Simulation summary

Compound  Symmetry  System  Functional  Calculated smallest direct gap [eV]  experiment
TiGeSiO6  P2, No. 3  biaxially strained by -1% in the (001) plane  AM05  4.275  -
lead chloride  -  sheet, uniaxially strained by +1% along a shortest lattice vector  DFT-PBEsol  3.587  -
Cd4Mg3SeTe6  Cm, No. 8  biaxially strained by +2% in the (001) plane  DFT-PBEsol  1.117  -
zinc selenide  P63mc, No. 186  at the lattice parameters of ZnS  GW (G₀W₀@PBE)  3.197  unstrained ZnSe (wurtzite, P63mc): band gap = 2.83 eV
BaSrZr2O6  P4/mmm  -  DFT (LDA)  3.418  -
WTiO5  I4mm, No. 107  -  HSEsol  1.961  -
Al8P2As3Sb3  P3m1, No. 156  -  DFT-HSE06  0.887  -
K3NbO8  I-42m  +3.6% biaxial strain in the (100) plane, other dimensions held  DFT-PBE  2.962  -